Computed values

We ran r2SCAN+rVV10 with HSE06 band edges on TmNiSb(110) [F-43m] deposited on AlSb(110) [F-43m] (remark: 4f levels left out) and found that its valence band offset E_v(TmNiSb) − E_v(AlSb) is 0.856 eV and its conduction band offset E_c(TmNiSb) − E_c(AlSb) is -0.316 eV.